DFT results

Q: What does LDA give for a neutral Zr vacancy in ZrCo2 (Fd-3m) (24-atom cell, Zr-rich) (remark: doubtful: it includes the strain energy of another functional's geometry)?
A: The defect formation enthalpy ΔH_f is 2.34 eV.

Task: estimate the PBEsol result for WSiC2 (P3m1, trigonal).
Answer: density of states within about 0.4 eV of the Fermi energy 0.339 states/eV per atom

Q: What does RPBE give for the (0001) surface of α-quartz GeO2 (P3221) (7.6 Å film)?
A: The ionization potential (IP) is 8.03 eV.

Task: estimate the PBE result for an indium-on-germanium substitution in GeSiO4 (C2221, orthorhombic) (sublattice concentration 1/4).
Answer: total magnetization of the cell 1 μ_B and max. atomic spin moment m_s 0.112 μ_B

Q: What does PBEsol give for neutral antisite antimony on the indium sublattice in InGa2N2Sb (Cm, monoclinic) (30 atoms per supercell, pure elements as reference)?
A: The defect formation enthalpy ΔH_f is 0.37 eV.

Task: estimate the PET-OMAD-S+D3(BJ) (machine-learned potential) result for an atomically thin sheet of WSSe (Cm, monoclinic) (1 monolayer).
Answer: energy of cleavage 0.88 J/m^2

Task: estimate the PBE result for the (110) fluorite-type Al2Cu surface (16.4 Å thick layer).
Answer: work function 4.52 eV

Q: What does PBEsol give for a (111) film of CoSi2 (about 9 Å thick, with Fe for the outermost Si)?
A: The work function is 4.09 eV.